Q: What does PBEsol give for ordered Zr₀.₅Ti₀.₅Si₂ in C2/m, no. 12?
A: The electronic DOS in a window of about ±0.4 eV centered on the Fermi energy is 0.272 states/eV per atom.

Q: What does PBE give for an As substitutional on Sn (As_Sn) in ordered Sn₀.₁₂₅Ge₀.₆₂₅Si₀.₂₅ in P3m1, no. 156 (1-in-4 replacement)?
A: The electronic DOS in a window of about ±0.4 eV centered on the Fermi energy is 0.133 states/eV per atom.

Task: estimate the r2SCAN result for Co1 Ni1 Si4 in R3̄m, no. 166.
Answer: electronic DOS in a window of about ±0.4 eV centered on the Fermi energy 0.167 states/eV per atom

Task: estimate the PBEsol result for Co3RhAl4 in Im-3m.
Answer: electronic DOS in a window of about ±0.4 eV centered on the Fermi energy 0.424 states/eV per atom

Task: estimate the LDA result for WMo2ReS8 in Pm (remark: doubtful).
Answer: electronic DOS in a window of about ±0.4 eV centered on the Fermi energy 0.329 states/eV per atom

Task: estimate the r2SCAN result for a Ge substitutional on Si (Ge_Si) (site 1 of 8) in Nb1 Si8 Ti2 V1 in Pmm2, no. 25 (6.25% Ge substitution).
Answer: electronic DOS in a window of about ±0.4 eV centered on the Fermi energy 0.396 states/eV per atom

Q: What does PBEsol give for a neutral missing Mn atom (v_Mn) in Mn1 Pt1 Sb1 in F4̄3m, no. 216 (24 atoms per supercell)?
A: The electronic DOS in a window of about ±0.4 eV centered on the Fermi energy is 0.398 states/eV per atom, the spin polarization near EF is 36.37 %, the total spin moment per cell is 26.09 μB and the largest on-site spin moment is 3.705 μB.

Task: estimate the PBEsol result for the (11-20) surface of nickeline (NiAs) in P63/mmc (3.6 Å film).
Answer: electronic DOS in a window of about ±0.4 eV centered on the Fermi energy 0.516 states/eV per atom